First-principles data

Compound & Symmetry & Case & Theory & Nearest-neighbor distance of Ga at the dislocation core, charge state -1 [Å] & net atomic charge of Ga at the dislocation core from Löwdin population analysis, charge state -1 [e] & Distance r from the core center, most stable site, charge state -1 [Å] & ΔV/V (Voronoi) of its most favorable site in the clean core (q = -1) [%] \\
\hline
Ge (germanium) & Fd-3m, no. 227 & Ga_Ge at the 90° Shockley partial, Burgers vector 1/6⟨112⟩, line along ⟨110⟩, glide plane (111), core structure: glide set, with the single-period reconstruction, one defect per 16.1 Å of line & r2SCAN & 2.45 & -0.10 & 3.5 & 7.0 \\